Formula, Space group, Functional, Remark, Calculated band gap [eV]
Ca2 Nb1 O6 Tm1, "Imm2, no. 44", HSE06 hybrid DFT, 4f levels left out, 4.59